Crystal  Space group  Case  Method  Electron band mass [m_e]
ordered In0.5Al0.5P0.5As0.5  Pmm2  -1.5% isotropic strain within the (001) plane  r2SCAN+D4  0.30